Simulation summary

rev-vdW-DF2//r2SCAN+rVV10 predicts that the reaction O-H* + Hf(MeCp)2Me2 → O-Hf(MeCp)Me2* + MeCpH (Hf(MeCp)2Me2 = dimethylbis(methylcyclopentadienyl)hafnium) on a-TiO<sub>2</sub> slab with 4.1 surface OH per nm² (1.46 nm² cell) (remark: not checked against measurements; one patch of a glass that a learned potential made) has a reaction energy including product desorption, relative to the separated reactants of -0.52 eV. r2SCAN+rVV10 gives a top Al atom (originally bonded to 3 O) carrying 1 hfac (the surface has 1 H on its O atoms) on bare α-Al2O3(0001) (1.37 nm² cell) a net Bader charge on the Al atom of 2.58 e, a summed ligand Bader charge of -0.93 e, an outward relaxation of the Al atom of 0.38 Å, a d<sub>min</sub>(Al–surface) of 1.72 Å and a remaining back-bond count of the Al atom to the surface of 3. DFT-r2SCAN predicts that fluorine impurity at the CSL Σ5 (210)[001] symmetric tilt boundary in fcc iridium (one solute atom per 0.83 nm²) (remark: not checked against measurements; a lower, rearranged form isn't counted; the fracture surfaces are metastable) has a solute energy at the fracture surface, left in place after cleavage, relative to substitutional solution in bulk Ir (negative = segregates) of -3.89 eV. ωB97M(2)//PBE0-D3(BJ) gives the gas-phase reaction AsH2(iBu) → AsH3 + Me2C=CH2 (remark: not checked against measurements) a 298 K reaction enthalpy of 79.0 kJ mol⁻¹. DFT-r2SCAN gives copper interstitial in amorphous LaAlO<sub>3</sub> (charge 0, mean over cells) (remark: not checked against measurements; a learned potential made the glass; charge or spin leaves the guest in some cells) an activation barrier for moving 10 Å from the ground-state site of 1.52 eV. r2SCAN+rVV10 predicts that BuNH2 adsorbed on α-cristobalite SiO2(101) with 4.9 single silanols per nm² (coverage 0.61 per nm², intact) has an E<sub>def</sub>(surface) of 0.45 eV, an adsorbate distortion energy of 0.02 eV, an adsorbate-surface interaction energy E<sub>int</sub> at the adsorbed geometry of -1.52 eV and a non-local van der Waals contribution to the adsorption energy of -0.29 eV. harmonic transition-state theory on optB88-vdW//rev-vdW-DF2 predicts that BH* → B* + H* on Ru(10-15) (remark: the same calculation in rev-vdW-DF2 missed its lab check on barriers) has a log10 of the forward rate coefficient in s⁻¹ at 200 °C of 11.3, a log10 of the forward rate coefficient in s⁻¹ at 300 °C of 11.6, a log10 of the forward rate coefficient in s⁻¹ at 400 °C of 11.8 and a log10 k<sub>b</sub> (s⁻¹ per site, unit coverages) at 300 °C of 9.4. r2SCAN+rVV10//rev-vdW-DF2 predicts that the reaction NbI5(g) + Si2Cl6(g) + 11/2 H2(g) → NbSi2(s) + 6 HCl(g) + 5 HI(g) (remark: this method missed its lab check, putting depositions too far uphill) has an electronic energy change of the reaction, ΔE of 6.40 eV, a ΔG at 200 °C with each gas at 1 bar of 3.70 eV, a ΔG at 300 °C with each gas at 1 bar of 3.17 eV and a ΔG at 400 °C with each gas at 1 bar of 2.66 eV. DFT-HSE06 gives Cr_W–V_S complex in free-standing monolayer 2H-WS<sub>2</sub> (remark: such values missed their lab check) a donor level (+/0) above E<sub>v</sub> of 0.00 eV, a donor level (+/0) below E<sub>c</sub> of 2.36 eV, a (+1/0) charge transition level relative to the vacuum level of -6.11 eV, an acceptor level (0/-) above E<sub>v</sub> of 1.18 eV, an acceptor level (0/-) below E<sub>c</sub> of 1.18 eV and a (0/-1) charge transition level relative to the vacuum level of -4.93 eV. DFT-r2SCAN gives an In atom (bonded to 5 O and 1 H; to 5 O without the defect; 1.95 Å from the defect) at an O vacancy holding two H (charge +2; as one H on metal and a hydroxyl; the missing O was bonded to 1 In, 2 Ga and 1 Zn; nearest metals Zn at 1.8 Å, In at 2.0 Å, Ga at 2.4 Å, Ga at 2.8 Å and Ga at 3.2 Å) in amorphous In-Ga-Zn-O (In:Ga:Zn = 1:2:1) (remark: such values missed their lab check, which had only other elements; a learned potential made the glass; includes a lasting rearrangement of the glass; the sign means little, as η is near 1) a ¹¹⁵In NQCC (C_Q) of 103 MHz and a η<sub>Q</sub> of 0.93. PW6B95-D3(BJ)//ωB97X-D3(BJ) gives the gas-phase addition RuO4 + H2 → RuO2(OH)2 (remark: not checked against measurements) an enthalpy barrier at 298 K with respect to the free reactants on the singlet potential energy surface of 53.7 kJ mol⁻¹. transition-state theory on optB88-vdW//r2SCAN+rVV10 gives MoCl5 adsorbed on a full inhibitor layer of dichlorodimethylsilane (bound by SiMe2Cl2 → SiC2H6* + 2 Cl*; 2.0 per nm²) on clean W(110) surface (1.48 nm² cell) (remark: not checked against measurements; the inhibitors move aside, over an unknown barrier; with estimated vibrations) an Arrhenius activation energy for molecular desorption (400 °C) of 2.27 eV, a log10(k<sub>des</sub>/s⁻¹) for molecular desorption at 250 °C of -3.2, a log10(k<sub>des</sub>/s⁻¹) for molecular desorption at 400 °C of 1.7 and a log10(k<sub>des</sub>/s⁻¹) for molecular desorption at 550 °C of 4.8.